1. GeS2 (I-42d), +2.4% uniaxial strain along [110]: PBEsol lowest zone-centre optic mode frequency (negative when imaginary) 86.55 cm-1
2. Co1 Mn1 Ni4 (Pmm2), at 10 gigapascals: vdW-DF2 cell volume per atom 11 Å³ per atom